Calculated properties

Compound	Symmetry	Case	Method	Remark	net magnetization [μ_B/atom]
K2NiF4-type Sr₂CrO₄	-	-	r2SCAN meta-GGA	-	0.3
NiMn	P4/mmm	on the lattice of IrMn	LDA (VWN)	-	2.0
Mn₂Zn₂Nb₂O₉	P3̄c1	-	r2SCAN meta-GGA	-	0.0
Fe₂RuPd₂Ni₃	Pmm2	biaxial ε∥ = -0.75%, (010) plane	PW91	-	1.2
cubic Laves phase ZrMn₂	-	-	GGA-PBE	-	0.5
Co2Au	P63/mmc	at 6 GPa	SCAN	-	1.3
ordered Co₂Sn₀.₅Ge₀.₅	P6̄m2	-	DFT-LDA	-	0.0
Pt₂HgV₂O₈	Fddd	-	PBE+U	-	0.0
La₂PtVO₆	P4/mmm	-	GGA-PBE	-	0.2
La₂FeAlO₆	R3̄	-4.5% [0001] uniaxial strain, lateral dimensions fixed	GGA-PBEsol	doubtful	0.1
FeTaS₄	P6̄m2	pressurized to 0.5 GPa	rev-vdW-DF2	-	0.2
NaFeP₂S₇	C2	-	LAK	-	0.3